First-principles data

Formula	Space group	Method	Result
orthorhombic V6IrGa	Amm2	r2SCAN	L* value 81; a* value 4; b* (CIELAB color) 3; chroma C* 5
monoclinic Sr3La(CN2)2F5	Cm	r2SCAN	Vzz at the La nucleus -5.23 ×10²¹ V/m²; asymmetry parameter η of the La EFG tensor 0.89; size of the La NMR quadrupolar coupling CQ 26.1 MHz; max. NQR freq. (La) 5.11 MHz; Vzz at the C nucleus -4.17 ×10²¹ V/m²; asymmetry parameter η of the C EFG tensor 0.03